DFT results

the reaction RuF5* + AlH3* → AlH3F* + RuF4* on Al-terminated RuAl(100) by harmonic transition-state theory on RPBE//rev-vdW-DF2 => lg(k$_{f}$/s⁻¹) at 200 °C, site-normalised, unit coverages 5.2, lg(k$_{f}$/s⁻¹) at 300 °C, site-normalised, unit coverages 6.7, lg(k$_{f}$/s⁻¹) at 400 °C, site-normalised, unit coverages 7.7, log10 of the site-normalized backward rate constant in s⁻¹ at unit coverages, 300 °C -12.2
RhH(CO)* fragmentation step giving RhH* + CO* on an Rh(111) slab by rev-vdW-DF2 => TS Rh···O distance (bond cleavage) 3.16 Å, ν‡ (magnitude of the imaginary frequency, fixed slab) 56 cm⁻¹, net adsorbate charge at the transition state from Bader analysis -0.37 e, ZPE correction to E$_{a}$,fwd -0.05 eV
reactant complex of the gas-phase ligand exchange WH2Cp2 + AlH3 → WH3Cp + AlH2Cp, total electron spin 0 by ωB97M-V//ωB97X-D3(BJ) (remark: not checked against measurements; strong spin-orbit coupling is left out) => ΔH_298 with respect to the isolated reactants -97.2 kJ/mol
InGaZnO4 (space group P2/m), Mg on Zn's site next to Zn on Ga's site, Ga and Zn ordered in rows, charge 0, spin 1/2, about C1 symmetry, nucleus: Mg with 5 O at 1.96 to 2.10 Å, part of the defect, 2.04 Å from the atom with the most spin by HSE06 (remark: the isotropic part lacks core polarization) => ²⁵Mg isotropic hyperfine coupling constant 2.79 MHz, dipolar hyperfine constant b(²⁵Mg) with A∥ = a + 2b -0.25 MHz
gas-phase reaction SeH(NEt2) → SeH(NHEt) + C2H4 by transition-state theory on ωB97M-V//PBE0-D3(BJ) (remark: not checked against measurements) => log10 of the first-order rate coefficient at the high-pressure limit, in s⁻¹, at 200 °C -17.8, log10 of the first-order rate coefficient at the high-pressure limit, in s⁻¹, at 300 °C -12.2, log10 of the first-order rate coefficient at the high-pressure limit, in s⁻¹, at 400 °C -8.3
In-Zn-O in the amorphous phase (In:Zn at. ratio 1:3), Zn atom (bonded to 4 O; 3.01 Å from the defect) at an O vacancy holding one H (charge +1; as H on metal; the missing O was bonded to 2 In and 2 Zn; nearest metals Zn at 1.8 Å, In at 2.2 Å, In at 2.4 Å, Zn at 2.6 Å and Zn at 3.0 Å) by HSE06 on r2SCAN geometries (remark: such values missed their lab check; a learned potential made the glass; the sign means little, as η is near 1) => ⁶⁷Zn NQCC (C_Q) -15.1 MHz
lone copper adatom on a pseudomorphic Nb monolayer film on Ta(110) by RPBE (remark: the same calculation in r2SCAN+rVV10 missed its lab check on metal adatoms; the added element's arrangement is assumed) => E$_{ads}$ (vs. isolated atom, negative = bound) -2.976 eV
gas-phase dissociative ionization e⁻ + MoMeCl → MoCl + CH3⁺ + 2 e⁻ by PBE0-D3(BJ)//ωB97X-D3(BJ) (remark: not checked against measurements) => thermochemical reaction threshold ΔE(0 K) 12.29 eV
Mn at the Σ13 (431) symmetric tilt grain boundary about [$\bar{1}$11] in fcc Cu, lowest-energy site, one solute atom per 0.98 nm² by r2SCAN => distance between the manganese solute and its closest copper neighbor 2.55 Å, Bader charge of solute Mn 0.79 e, Hirshfeld-partitioned magnetic moment of solute Mn 4.14 Bohr magnetons, Voronoi atomic volume of segregated Mn 14.3 Å3
the reaction CH3C(C)CH3* → CH3C(C)CH2* + H* on Ni(111) by rev-vdW-DF2 (remark: not checked against measurements) => ΔE$_{r}$ (each adsorbed species calculated separately) 0.10 eV
amorphous TiO$_{2}$ film surface with an areal OH density of 4.1/nm², reaction O-H* + HfCp2Cl2 → O-Hf(C5H5)2Cl* + HCl (HfCp2Cl2 = dichlorobis(cyclopentadienyl)hafnium), lateral cell area: 1.46 nm² by optB88-vdW//r2SCAN+rVV10 (remark: not checked against measurements; one patch of a glass that a learned potential made) => energy of the adsorbed products relative to the separated reactants -1.18 eV, reaction energy from the separated reactants to the separated products -0.53 eV, ΔE$_{rxn}$ (separated reactants → separated products, surface annealed) -0.80 eV, energy of desorption of the volatile product 0.65 eV
gas-phase ligand exchange MoH2Cp2 + SiH2Cl2 → MoHCp2Cl + SiH3Cl by ωB97M-V//ωB97X-D3(BJ) (remark: not checked against measurements) => enthalpy barrier at 298 K with respect to the free reactants on the singlet potential energy surface 130.2 kJ/mol
single Ru adatom on Mo(110) with Au in a quarter of its top layer by PBEsol (remark: not checked against measurements; the added element's arrangement is assumed) => ΔE$_{hop}$, easy direction 1.447 eV, energy barrier for the exchange mechanism with a surface atom 0.804 eV
near-interface oxygen vacancy in a-HfO$_{2}$/a-SiO$_{2}$, 2.0 Å into the amorphous HfO2 from interface 1, total charge 0, reaction: among the atoms of the O vacancy + H2, a step that breaks Hf-H, Hf-O, Hf-H, Hf-O, Hf-O and Hf-H and forms Hf-O, Hf-H, Hf-O, Hf-O, Hf-O, Hf-O, Hf-H, Hf-H and O-Si by HSE06 (remark: one path at one site in one model; a more direct path may be much lower; may include a change elsewhere in the stack; the start differs between HSE06 and r2SCAN; not checked against measurements) => forward reaction barrier 0.29 eV
the gas-phase dissociation ReMe⁻ → Re + CH3⁻ by ωB97M-V//ωB97X-D3(BJ) (remark: not checked against measurements) => dissociation energy at 0 K 2.51 eV
O at the Ru(0001)/TiN(111) coincidence interface with Ti-terminated TiN, most stable interstitial site, one solute atom per 1.01 nm², matched at 16:13 surface cells, rotated by 13.9°, TiN strained by 0.3% and 0.3% by r2SCAN (remark: not checked against measurements; an idealized interface, with no sites tried inside the TiN) => solute binding energy relative to an interstitial site in bulk Ru, negative if bound -3.74 eV